Calculated properties

Crystal & Space group & Theory & Shear modulus G [GPa] & Young's modulus [GPa] \\
\hline
monoclinic CuAsTeSe & P2$_{1}$/m & r²SCAN & 18 & 45 \\
orthorhombic LiY$_{2}$AlB$_{8}$ & Amm2 & r²SCAN & 161 & 368 \\
rhombohedral Cu$_{3}$VSeS$_{3}$ & R3m & r²SCAN+rVV10 & 28 & 70 \\
Ga4WO6Se2 & Pm & r²SCAN+rVV10 & 47 & 119 \\